Computed values

PBEsol gives Y₂CuTe [R3m, no. 160] (remark: without LO-TO splitting) a highest Γ-point phonon frequency of 168 1/cm.
PET-MAD-S 1.6 (machine-learned potential) predicts that MgLaY [I4mm, no. 107] (shear strain of +3.38% between the [110] and [001] directions) has a total energy per atom referenced to zero strain of 3.103 meV/atom and a shear stress of 0.920 GPa.
BEEF-vdW predicts that In₂Al₂NAs₃ [P4̄m2, no. 115] has a V/N of 23.1 Å^3/atom.
SevenNet-0 (machine-learned potential) predicts that FeIrSi₈ [Cmmm, no. 65] (remark: without LO-TO splitting) has a highest Γ-point phonon frequency of 450 1/cm.